DFT results

DFT (r2SCAN) run on InFe₂Ti [P4/mmm], 90° spin-spiral state finished: calculated band gap = 0.00 eV
DFT (r2SCAN) run on MnReIr8 [P4/m], spins up-up-down finished: max. atomic spin moment ms = 3.608 μB